an extra K atom in amorphous SiOₓ with x = 1.5 (charge +1, mean over cells) was studied in HSE06 on r2SCAN geometries (remark: not checked against measurements; the glass is a bond-switching model), where its energy barrier to migrate 10 Å from the most stable site equals 1.38 eV.
Within DD-PBE0 on r2SCAN geometries, sp²-bonded amorphous BN with a single Li interstitial (in charge state +1, mean value across supercells) (remark: not checked against measurements; the glass is a bond-switching model) is found to have an energy barrier to migrate 10 Å from the most stable site of 1.49 eV.
interstitial Na in amorphous Si$_{4}$O$_{5}$N$_{2}$ (in charge state 0, mean value across supercells) was studied in r2SCAN (remark: not checked against measurements; a learned potential made the glass; charge or spin leaves the guest in some cells), where its energy barrier to migrate 10 Å from the most stable site equals 1.39 eV.
interstitial Na in amorphous Y$_{2}$Si$_{2}$O$_{7}$ (in charge state +1, mean value across supercells) was studied in PBEsol on r2SCAN geometries (remark: not checked against measurements; a learned potential made the glass; a lower path may be missing), where its energy barrier to migrate 10 Å from the most stable site equals 2.45 eV.
an added Cd atom in a-SiN:H (H content 20 at.%) (in charge state 0, mean value across supercells) was studied in PBEsol on r2SCAN geometries (remark: not checked against measurements; the glass is a bond-switching model; a lower path may be missing), where its energy barrier to migrate 10 Å from the most stable site equals 2.32 eV.
Within PBEsol on r2SCAN geometries, an interstitial In atom in Si-rich hydrogenated amorphous silicon nitride (a-SiN:H) containing 13 at.% H (in charge state +1, mean value across supercells) (remark: not checked against measurements; the glass is a bond-switching model; a lower path may be missing) is found to have an energy barrier to migrate 10 Å from the most stable site of 2.94 eV.
Within DD-PBE0 on r2SCAN geometries, interstitial Cu in amorphous GeSe (in charge state 0, mean value across supercells) (remark: not checked against measurements; a learned potential made the glass; charge or spin leaves the guest in some cells) is found to have an energy barrier to migrate 10 Å from the most stable site of 0.81 eV.
Within PBEsol on r2SCAN geometries, an extra K atom in amorphous InGaZnO4 (charge +1, mean over cells) (remark: not checked against measurements; a learned potential made the glass; a lower path may be missing) is found to have an energy barrier to migrate 10 Å from the most stable site of 2.81 eV.
interstitial Ru in amorphous Al$_{3}$O$_{3}$N (in charge state +1, mean value across supercells) was studied in DD-PBE0 on r2SCAN geometries (remark: not checked against measurements; a learned potential made the glass; an electronic state is unsure), where its energy barrier to migrate 10 Å from the most stable site equals 2.55 eV.
interstitial Al in amorphous HfO$_{2}$ (in charge state +3, mean value across supercells) was studied in PBEsol on r2SCAN geometries (remark: not checked against measurements; a learned potential made the glass; may be too low, as a lower state was found; a lower path may be missing), where its energy barrier to migrate 10 Å from the most stable site equals 3.53 eV.
interstitial Mg in organosilicate glass (SiCOH) with a CH3/Si ratio of 2/3 (in charge state +2, mean value across supercells) was studied in r2SCAN+rVV10 on r2SCAN geometries (remark: not checked against measurements; the glass is a bond-switching model; a saddle is unconfirmed), where its energy barrier to migrate 10 Å from the most stable site equals 2.04 eV.
interstitial Al in amorphous AlN (in charge state +3, mean value across supercells) was studied in HSE06 on r2SCAN geometries (remark: not checked against measurements; a learned potential made the glass; a lower path may be missing), where its energy barrier to migrate 10 Å from the most stable site equals 3.67 eV.
In interstitial in a-SiBCN with 8% H (in charge state +1, mean value across supercells) was studied in DD-PBE0 on r2SCAN geometries (remark: not checked against measurements; the glass is a bond-switching model; the guest binds to a flaw of the glass in some cells), where its energy barrier to migrate 10 Å from the most stable site equals 1.78 eV.
Within PBEsol on r2SCAN geometries, interstitial Y in amorphous Al$_{2}$O$_{3}$ (in charge state +3, mean value across supercells) (remark: not checked against measurements; a learned potential made the glass; a lower path may be missing) is found to have an energy barrier to migrate 10 Å from the most stable site of 4.67 eV.
Within r2SCAN, interstitial Tl in amorphous SiO$_{2}$ (in charge state +1, mean value across supercells) (remark: this method missed its lab check; a learned potential made the glass) is found to have an energy barrier to migrate 10 Å from the most stable site of 0.95 eV.
Within r2SCAN+rVV10 on r2SCAN geometries, an extra Ru atom in amorphous Al2SiO5 (charge +1, mean over cells) (remark: not checked against measurements; a learned potential made the glass) is found to have an energy barrier to migrate 10 Å from the most stable site of 1.96 eV.